DFT results

1. Ti3Pd5 [P4/mmm], +1.2% uniaxial strain along [100]: AM05 DOS near EF (about ±0.2 eV) 0.710 states/eV per atom